Task: estimate the DFT-r2SCAN result for trigonal LaGaIrO₆ [P3̄1c, trigonal].
Answer: nearest neighbours (Ir–O) 1.93 Å, nearest neighbours (Ga–O) 1.98 Å and nearest neighbours (La–O) 2.44 Å

Task: estimate the DFT-r2SCAN result for ScIn2S4 [Imma].
Answer: nearest neighbours (In–S) 2.54 Å and nearest neighbours (Sc–S) 2.60 Å

Q: What does r2SCAN+rVV10 give for tetragonal Nb₃Te₂ [I4/mmm, tetragonal]?
A: The nearest neighbours (Nb–Te) is 2.88 Å and the nearest neighbours (Nb–Nb) is 2.90 Å.

Task: estimate the r2SCAN+U result for Ni(VO)2(PO4)2·4H2O [I4/m].
Answer: nearest neighbours (H–O) 0.98 Å, nearest neighbours (P–O) 1.54 Å, nearest neighbours (V–O) 1.60 Å and nearest neighbours (Ni–O) 2.05 Å